We ran HSE06-D3(BJ)//r²SCAN+rVV10 on the reaction F* + H* → HF(g) (recombinative desorption) at facing atoms of two dimer rows (Si-F and Ge-H) on otherwise H-covered Si(001)-2×1 (2.36 nm² cell) (remark: its k-points omit Γ, so the gap may be too wide) and found that its calculated gap of the thin slab with its surface states (before the step) is 2.40 eV, its highest occupied level of the slab (before the step, relative to vacuum) is -5.72 eV, its lowest unoccupied level of the slab (before the step, relative to vacuum) is -3.32 eV and its calculated gap of the thin slab with its surface states (at the transition state) is 1.50 eV.
We ran HSE06-D3(BJ)//r²SCAN+rVV10 on the etch step (*Si)2(*SiF)SiF + F2(g) → (*Si)(*SiF)SiF2 + *SiF (F2 breaking the Si-Si back bond; doped with P; P in place of a subsurface Si, two bonds from the site) on F-terminated Si(100)-(2×1) (one F per dimer atom) (computational cell spanning 1.18 nm² in the surface plane) (remark: a state is metallic, and so sensitive to the k-mesh; its electronic state is in doubt; its k-points omit Γ, so the gap may be too wide) and found that its calculated gap of the thin slab with its surface states (before the step) is 0.00 eV.
We ran HSE06-D3(BJ)//r²SCAN+rVV10 on the etch step (*C)SiH3 + *Si-H → *C-*Si + SiH4(g), where the two that stay were already bonded before the step (SiH4 leaving, with a neighbour's H; once the site has reacted with 2 H2) on H-terminated 4H-SiC(0001) (one H per surface Si atom) (computational cell spanning 0.98 nm² in the surface plane) (remark: may include the relief of strain in an etched pit; on the hexagonally stacked one of this polytype's two terraces) and found that its calculated gap of the thin slab with its surface states (after the step, with any gaseous product gone) is 2.72 eV, its highest occupied level of the slab (after the step, with any gaseous product gone, relative to vacuum) is -5.92 eV and its lowest unoccupied level of the slab (after the step, with any gaseous product gone, relative to vacuum) is -3.20 eV.
We ran HSE06-D3(BJ)//r²SCAN+rVV10 on the reaction O-Sn(NMe2)(OH)2* + H2O → O-Sn(OH)3* + HNMe2 (co-reactant's ligand exchange; following O-H* + Sn(NMe2)4 → O-Sn(NMe2)3* + HNMe2 and then O-Sn(NMe2)3* + H2O → O-Sn(NMe2)2(OH)* + HNMe2 and then O-Sn(NMe2)2(OH)* + H2O → O-Sn(NMe2)(OH)2* + HNMe2; the grafted Sn is bonded to one O of the surface) on (101)-oriented alpha-cristobalite SiO2 with a silanol number of 4.9 OH/nm2 (all single silanols) (calculated in a cell of 1.63 square nanometers) and found that its calculated gap of the thin slab with its surface states (before the step) is 4.50 eV, its highest occupied level of the slab (before the step, relative to vacuum) is -6.56 eV, its lowest unoccupied level of the slab (before the step, relative to vacuum) is -2.05 eV, its calculated gap of the thin slab with its surface states (at the transition state) is 5.47 eV, its calculated gap of the thin slab with its surface states (after the step, with any gaseous product gone) is 6.22 eV and its highest occupied level of the slab (after the step, with any gaseous product gone, relative to vacuum) is -8.85 eV.